DFT results

formula  symmetry  system  measured  method  remark  result
SbCl3  P63/m  -  SbCl3 (orthorhombic, Pnma): formation enthalpy = -382.2 kJ/mol (298 K)  r²SCAN  -  E_form -0.90 eV atom⁻¹
Ca5GeRu2  I4/mcm  -  -  r²SCAN  -  E_form -0.12 eV atom⁻¹
Br2Cl2Se  P2/c  -  -  r2SCAN+rVV10 with independent particles and HSE06's gap, where absorption reaches 1 per μm  by direct transitions alone, 0.06 eV above the indirect gap  photon energy at which the absorption coefficient reaches 1 μm⁻¹ 2.98 eV
H2PdPt2  P-3m1  -  -  r²SCAN  -  volume per atom 10.7 Å³/atom
BaO8Sn2V2  R-3m  -  -  r2SCAN, averaged at 300 K  -  mean hole effective mass m_h* 2.19 m₀
Cs2O3Te  P321  -  -  r²SCAN  -  volume per atom 26.6 Å³/atom
matlockite-type CaClH  -  -  -  r2SCAN+rVV10  -  mean refractive index change per unit pressure 10.40 10⁻³ per GPa; maximum stress-optic coefficient 3.5 per TPa; max. AOFM for longitudinal acoustic waves 7.17 10⁻¹⁵ s³/kg
CaLuRh4  F-43m  wavelength: 633, thickness: 10  -  PBEsol, from the optical spectrum  -  free-carrier plasma energy 4.52 eV
K3NbS4  R3m  -  -  r²SCAN  -  volumetric mass density 2.40 g cm⁻³; cohesive energy (E_coh) 4.03 eV atom⁻¹
NRe2  P63/mmc  -  -  r²SCAN  -  volume per atom 11.4 Å³/atom
CaIn2Zn  I4/mcm  -  -  r2SCAN+rVV10  -  spectral width of the hyperbolic region 0.00 eV; C*_ab 2; L* value 91; a* value 0.00; b* component in CIE L*a*b* color space 2; minimum plasma frequency over polarization directions 5.39 eV
DyBi2O4Br  P4/mmm  -  -  r²SCAN  4f moments left out  magnetization M 0.00 μB/atom
LuZn2Al2  I4/mmm  -  -  r²SCAN  -  magnetization M 0.00 μB/atom
BrClPdS  P-1  -  -  r2SCAN+rVV10  -  volumetric mass density 4.49 g cm⁻³; energy relative to the most stable decomposition products 18 meV per atom; cohesive energy (E_coh) 3.00 eV atom⁻¹
B2TeO6  P-1  -  -  r2SCAN+rVV10  -  volumetric mass density 4.29 g cm⁻³; cohesive energy (E_coh) 5.42 eV atom⁻¹
BaNNbO2  Pma2  -  -  a calculation of effective masses (r2SCAN on HSE06's structure, without spin-orbit coupling)  -  mean hole effective mass m_h* 0.47 m₀; electron density-of-states effective mass 0.57 m₀; electron effective mass in the lightest direction 0.13 m₀; effective electron mass m_n* in the direction of largest mass 6.23 m₀; CB to CB+1 separation ΔE at the CBM k-point 0.24 eV; hole DOS mass 1.25 m₀